DFT results

AgAuBa₂F₂Te₂ (P4̄m2); HLE16; mean electron effective mass: 0.45 m_e
Mg2ScNi9 (R-3m); MACE-MPA-0 (machine-learned potential); volume: 13.0 Å³/atom
Au₅PdZn₄ (Cmmm); DFT-PBEsol; density of states within about 0.2 eV of the Fermi level: 0.287 states/eV per atom
Sr2CuO2ClBr (I4mm); DFT-r2SCAN; formation energy: -2.32 eV/atom
TiSi3O8 (P2/m); DFT (LDA); calculated band gap: 1.06 eV
C5H4N2S2 (P21/m); r2SCAN+D3(BJ); volume: 11.8 Å³/atom
ordered Nb₃In₀.₅Ga₀.₅ (Pm3̄), +1.2% uniaxial deformation along [111]; DFT-r2SCAN (remark: doubtful: the cells may differ in a second way, such as a distortion that only some of them made, so their differences needn't come from the stated change); density of states within about 0.2 eV of the Fermi level: 1.271 states/eV per atom; energy relative to the unstrained cell: -1.169 meV/atom
TiVN2 (R-3m), -0.75% biaxial strain in the (0001) plane; GFN1-xTB (tight binding); volume: 8.2 Å³/atom